bis(N,N'-diisopropylacetamidinato)manganese adsorbed on hydroxylated α-Al2O3(0001), with 15.3 bridging OH per nm², adsorbed as the whole molecule, 0.73 per square nanometre
functional: HSE06-D3//r²SCAN+rVV10
remark: not checked against measurements
ΔE_ads (negative means binding): -1.41 eV

NMe3 adsorbed on fluorinated monoclinic HfO2(-111), with 18.3 F per nm², adsorbed as the whole molecule, 0.76 per square nanometre
functional: ωB97M-V//r²SCAN+rVV10
remark: not checked against measurements; the surface is metastable, as it has a lower form; a bond of the surface opens
ΔE_ads (negative means binding): -1.29 eV